| Formula | Symmetry | Case | Theory | Remark | Result |
|---|---|---|---|---|---|
| clean TiN(100) surface | - | C atom (in C3H8N; bonded to 3 H and C) of the adsorbed product of the step Zr(NEtMe)4 → Zr(NEtMe)3* + NEtMe*, coverage 0.86 per nm² | r²SCAN on r²SCAN+rVV10 geometries | the product may have lower forms | initial-state Bader charge of C (no core hole) 0.04 e |
| amorphous SiO$_{2}$ sandwiched between W(110) electrodes with 1.8 additional O atoms/nm² | - | W atom (bonded to 1 O at 2.02 Å and 10 W at 2.67 to 3.21 Å; bonded to the added O; 4.4 Å into the electrode from the electrode's other outer plane) at interstitial O (3.6 Å into the electrode from the electrode's outer plane) in a stack | LAK ΔSCF on r²SCAN geometries | atoms' shifts narrowly missed their lab check; one small model of the interface; the stack has a lower, rebuilt form | XPS binding-energy shift of W 4f from the same atom's defect-free value 0.23 eV |
| a-In–Ga–Zn–O with cation ratio In:Ga:Zn = 4:1:1 | - | O atom (bonded to 2 In and 2 Zn; to 2 In, 1 Ga and 1 Zn without the defect; 2.80 Å from the defect) at an O vacancy with one H 3.6 Å away (charge -1; as H on metal; the missing O was bonded to 2 In, 1 Ga and 1 Zn; the metals nearest to the vacant site are Zn at 1.8 Å, In at 1.8 Å, Zn at 2.5 Å, In at 2.7 Å and In at 3.5 Å) | r2SCAN | not checked against measurements; a learned potential made the glass; it may ionize in a larger cell; metals trap two of the electrons, and in HSE06 such forms are almost never as stable as charge +1; without the cell's charged background, about 0.2 eV higher per unit of positive charge; with the core hole its sign may differ | O 1s binding energy shift in the initial-state approximation, relative to the O mean in the pristine film -0.42 eV; O 1s binding energy shift without final-state effects, relative to the same atom in the absence of the defect -0.35 eV |
| interstitial O in the Ru(0001) subsurface | - | the most weakly bound atom of an adsorbed layer of 10.5 O atoms/nm² (6 per cell), with the others left on the surface, most stable site 2.15 to 4.3 Å deep | rev-vdW-DF2 | - | O z-coordinate relative to the top atoms of the clean slab (positive towards vacuum) -3.48 angstrom; closest oxygen–ruthenium contact distance 1.89 angstrom; distance between O and its nearest O neighbour in the adsorbed layer 5.57 angstrom; Bader net atomic charge Q(O) -0.92 e |
| Pca21 Sr:HfO$_{2}$ (6.25% Sr on the cation sublattice, 3.12% compensating V_O on the O sublattice, dopants filling adjacent (001) cation planes in sequence) | - | stress-free, Hf30Sr2O62 cell, uniform polarization reversal with oxygen crossing the cation planes, through Pbcm | r2SCAN | not checked against measurements | energy barrier for polarization reversal 165.6 meV per formula unit; end-point energy difference of the switching path (final minus initial) at fixed dopant arrangement -0.1 meV per formula unit; half of the polarisation reversal 2P_s along the c-axis 61.3 μC/cm² |
| orthorhombic TiSi$_{2}$ | #63 | Li diffusing by the vacancy mechanism, on Si's site, paired with a vacancy of Si, axes a < c < b | PBEsol on r²SCAN geometries | the same calculation in r2SCAN missed its lab check | extrinsic diffusion activation energy (fixed vacancy concentration) 0.81 eV |
| nitrogen at the [1$\bar{1}$0] tilt Σ3 (112) symmetric coincidence-site-lattice grain boundary in BCC Ta | - | most stable interstitial site, one solute atom per 0.80 nm² | r2SCAN | this method missed its lab check | impurity segregation energy, bulk Ta interstitial site as zero (negative = exothermic segregation) -0.39 eV |
| reaction Rh(hfac)(CO)2* → Rh(CO)2* + hfac* on Rh(111) precovered with 10.2 Si per nm² | - | 1.57 nm² cell, hfac: hexafluoroacetylacetonate | rev-vdW-DF2 | this method missed its lab check on clean surfaces' barriers; it binds differently on the clean surface | ΔE$_{a}$,app (covered − clean), with gas-phase reference states -0.23 eV |
| freestanding HfO$_{2}$ membrane with (101) faces and 5 cation layers, derived from the polar oIII polymorph (Pca2_1) | - | polar axis c, bare | r²SCAN+rVV10 | not checked against measurements; it may have no barrier to the lower form; only metastable | polar shift of the cation sublattice against the anion sublattice at the slab center, toward the positive face 0.074 angstrom |
| SiH$_{2}$F adsorbed on the NiSi (010) facet terminated by nickel and silicon (b axis shortest, c axis longest) | - | - | rev-vdW-DF2 | a bond is so stretched that an adsorbate may be little more than its pieces; some starts fell apart, so it may be short-lived | shortest interfacial Si–Ni bond, adsorbate Si to surface Ni 2.27 angstrom; d$_{min}$(Si_ads-Si_surf) 2.33 angstrom; shortest interfacial H–Si bond, adsorbate H to surface Si 1.65 angstrom; shortest interfacial H–Ni bond, adsorbate H to surface Ni 1.61 angstrom; d(F–Si) in the adsorbate 1.61 angstrom; d(Si–H) in the adsorbate 1.75 angstrom |
| La+Mo co-substituted ZrO$_{2}$ with the tetragonal P42/nmc structure (cation-site fractions: 12.5% La, 6.25% Mo) | - | stress-free, one quasi-random Zr26La4Mo2O64 cell | HSE06 on r²SCAN+rVV10 geometries | not checked against measurements; the tetragonal cell is distorted, and is tetragonal only on average | calculated band gap E$_{g}$ (counting any defect levels) 3.57 eV |
| amorphous In-Ga mixed oxide with a molar In-to-Ga ratio of 1:5 | - | O atom (bonded to 3 Ga; 3.19 Å from the defect) at interstitial H (charge +1; as a hydroxyl; nearest metals Ga at 2.3 Å, Ga at 2.5 Å, Ga at 2.6 Å, Ga at 2.7 Å and Ga at 2.9 Å) | r2SCAN | such values missed their lab check; a learned potential made the glass | C_Q (e²qQ/h) of ¹⁷O 5.07 MHz; quadrupolar asymmetry parameter η$_{Q}$ 0.46 |
| amorphous In-Zn mixed oxide with a molar In-to-Zn ratio of 1:2 | - | 12 O atoms (those within 4 Å of the defect) at an O vacancy (charge +2; the missing O was bonded to 1 In and 3 Zn; nearest metals Zn at 2.5 Å, In at 2.8 Å, Zn at 2.9 Å, Zn at 3.0 Å and Zn at 3.1 Å) | r2SCAN | not checked against measurements; a learned potential made the glass; without the cell's charged background, about 0.2 eV higher per unit of positive charge | average defect-induced change in the initial-state O 1s binding energy of the same atoms 0.12 eV |
| the aqueous cleavage of the Si-Sn bond of SiH2(OH)-SnH3 (a cluster model of SiGeSn) by HF2⁻ | - | 3 further explicit waters, etchant at 1 mol/L, associative path | PBE0-D3(BJ)/SMD//B3LYP-D4 | this method missed its lab check; no saddle was found, so a constrained structure stands in for it | free energy of the Si–F bond-forming transition state TS1 relative to the isolated reactants at 25 °C 51.0 kJ mol⁻¹ |
| diffusion of subsurface O toward the Al-terminated Al$_{3}$Ta(110) surface | - | 1.4 O atoms/nm², from its most stable site 2.15 to 5 Å deep to that up to 2.15 Å deep | BEEF-vdW on rescaled rev-vdW-DF2 geometries | not checked against measurements; not the effective barrier, as the route passes a lower minimum that would trap the atom | energy of the saddle point relative to the starting site, without zero-point energy 0.41 eV |
| In-substituted GaN in the layered hexagonal phase, kept flat, with In at 16.7% cation-site occupancy | - | clamped to the wurtzite phase's (0001) plane at +1% biaxial strain, one quasi-random Ga40In8N48 cell | r²SCAN+rVV10 | not checked against measurements | ΔE relative to the wurtzite film 503.6 meV per formula unit |
| HF/AcOH-induced Si–O scission in Si(OSiH$_{3}$)F$_{2}$-OSiH$_{3}$ (a cluster mimicking SiO$_{2}$) in aqueous medium | - | 3 further explicit waters, etchant at 1 mol/L, its parts already together, associative path | ωB97M-V/C-PCM//B3LYP-D4 | this method missed its lab check | Gibbs free energy change from the separated reactants to the product complex at 25 °C 31.7 kJ mol⁻¹ |
| trigonal Ta$_{2}$C | #164 | Rh diffusing by the vacancy mechanism, on Ta's site, paired with a vacancy of Ta | RPBE on r²SCAN geometries | not checked against measurements | solute–vacancy binding energy (positive = attractive) 0.62 eV |
| Ti-for-Si substitution in the near-interface region of SiO$_{2}$ on polar-oriented 4H-SiC | - | 1.3 Å into the amorphous SiO2 from interface 2, the C face, (000-1), of 4H-SiC against SiO2, at a site bonded to 1 C + 3 O | HSE06 | one site in one model; one charge is only metastable; this method missed its lab check | thermodynamic charge-state transition energy (0/-1) measured from the valence band top of 4H-SiC 3.50 eV; 0/-1 charge-transition level with respect to the 4H-SiC CBM, positive below it -0.37 eV; 0/-1 CTL referenced to the VBM of amorphous SiO$_{2}$ 5.80 eV; E$_{CBM}$(a-SiO$_{2}$) − ε(0/-1) 1.67 eV |
| a-In–Ga–Zn–O with cation ratio In:Ga:Zn = 1:4:1 | - | O atom (bonded to 2 In and 2 Ga; 2.99 Å from the defect) at an O vacancy holding one H (charge -1; as H on metal; the missing O was bonded to 2 Ga and 1 Zn; nearest metals Ga at 1.5 Å, Ga at 1.5 Å, Zn at 2.1 Å, Zn at 3.5 Å and Zn at 3.6 Å) | r2SCAN | not checked against measurements; a learned potential made the glass; metals trap two of the electrons, and in HSE06 such forms are almost never as stable as charge +1; without the cell's charged background, about 0.2 eV higher per unit of positive charge; with the core hole its sign may differ | O 1s binding energy shift in the initial-state approximation, relative to the O mean in the pristine film 0.30 eV; O 1s binding energy shift without final-state effects, relative to the same atom in the absence of the defect -0.34 eV |
| Ge(100)-(2×1) with the dangling bond of every dimer atom saturated by one H | - | C atom (in C5H5Mg; bonded to H, 2 C and Mg; one of 5 alike) of the adsorbed product of the step Ge-H* + MgCp2 → Ge-Mg(C5H5)* + CpH, coverage 0.78 per nm² | PBEsol ΔSCF on r²SCAN+rVV10 geometries | its lab check passed, but had no case like this; the product may have lower forms | BE(C 1s) relative to E$_{vac}$ of the surface prior to adsorption (single-line experimental calibration) 289.53 eV |
| zinc blende Al$_{0.67}$Sc$_{0.33}$N co-doped with 8.33% Ca and 8.33% Ti on the cation sites | - | stress-free, one quasi-random Al24Sc16Ti4Ca4N48 cell | r²SCAN+rVV10 | - | cell volume divided by the number of cation sites 24.63 Å^3 |
| cubic Al$_{3}$Li | #221 | vacancy-N pair (v$_{\mathrm{Li}}$–N$_{\mathrm{i}}$) | RPBE | not checked against measurements; may not be converged with the cell's size | relative formation energy of N (most stable site = 0) under extreme Al-rich conditions, at which a native defect forms at no energy cost 0.51 eV; relative formation energy of N (most stable site = 0) under extreme Li-rich conditions, at which a native defect forms at no energy cost 0.84 eV; relative formation energy of N (most stable site = 0) at chemical potentials midway between the two limits 0.67 eV |
| single Ni-for-Mo substitution in the uppermost atomic plane of Mo(111) | - | - | rev-vdW-DF2 | this method missed its lab check on pure metals | Ni-for-Mo replacement energy (reference states: ferromagnetic solid for Ni, elemental solid for Mo) -0.39 eV; E$_{seg}$ (vs. equivalent site 5.2 Å deep, negative when this site is preferred) -1.38 eV |
| clean Pt(111) | - | O atom (bonded to H and C, and to Pt of the surface) of intact adsorbed iPrOH, coverage 0.94 per nm² | r²SCAN ΔSCF on r²SCAN+rVV10 geometries | - | O 1s core-level binding energy (CLBE, Fermi-level reference, aligned to one measured peak) 532.11 eV |
| amorphous-phase HfF$_{4}$ | - | ligand transfer F* + SiBr4 → Br* + SiFBr3, which hands Br to a top Hf atom (originally bonded to 6 F), 1.39 nm² cell | r²SCAN+rVV10 | one site of one small amorphous model | ZPVE correction to the activation barrier from the adsorbed state -0.01 eV; ZPE(TS) − ZPE(separated reactants) 0.02 eV; ZPE contribution to the adsorption energy of the unreacted adsorbed state 0.02 eV; zero-point contribution to the reaction energy with reactants and products both at infinite separation 0.02 eV |
| oxidative attack by aqueous H$_{2}$O$_{2}$ on the Ge–H bond of the Ge model cluster Ge(GeH$_{3}$)(OH)$_{2}$-H | - | 3 further explicit waters, etchant at 1 mol/L, multistep oxidation | r²SCAN-D4/SMD//B3LYP-D4 | this method missed its lab check; the change with temperature is unreliable; ωB97M-V's barriers for Ge and SiGe are far above those from measured etch rates | log10 of the reaction rate per bond in 1/s from the Eyring equation at 80 °C with 1 M etchant -3.7 |
| product complex of the gas-phase abstraction Al(CH3CH(CH3)O)(CH3)2 + O → Al(CH3CH(CH3)O)(CH2)(CH3) + OH | - | triplet | ωB97M-V//ωB97X-D3(BJ) | not checked against measurements | relative enthalpy at 298 K (vs. separated reactants) -220.3 kJ mol⁻¹ |
| C-substituted AlP (F-43m, 3.12% C occupancy on the P site, 7.6×10²⁰ cm⁻³) | - | periodic array of neutral dopants, at the undoped r2SCAN lattice, no spin-orbit coupling | HSE06 on r²SCAN geometries | not checked against measurements | cell volume times rms matrix element of the dopant potential between valence states separated by 0.57 Å⁻¹ and lying 0.15 eV from the band edge 36 eV Å³ |
| NbAl3 | I4/mmm | B trapped at a vacancy of Nb, B next to 4 Al and 1 Nb, including the vacancy's formation, B taken from α-rhombohedral B, removed Nb referred to the pure element | r²SCAN+rVV10 on rescaled r²SCAN geometries | not checked against measurements; a site further from the vacancy may bind it more | E$_{sol}$ (no ZPE) 4.73 eV |
| gas-phase proton-transfer reaction Ta(CH$_{3}$O)$_{2}$(CH$_{3}$)Cl$_{2}$ + CH$_{3}$OH → Ta(CH$_{3}$O)$_{3}$Cl$_{2}$ + CH$_{4}$ | - | - | ωB97X-D3(BJ) | - | new Ta–O bond length in the first product 1.86 angstrom; Ta–O Mayer bond order in the first product (new bond) 1.19; Hirshfeld charge of Ta in the first product 0.79 e; H-C distance (new bond, second product) 1.10 angstrom; BO_Mayer(H–C) of the new bond in product 2 1.00 |
| first-order saddle point on the gas-phase protolysis pathway from BBr(OH)$_{2}$ + H$_{2}$O to B(OH)$_{3}$ + HBr | - | singlet path | ωB97X-D3(BJ) | - | distance between the H and Br atoms of the bond being made 1.95 angstrom; Mayer bond order of the developing hydrogen–bromine bond 0.32 |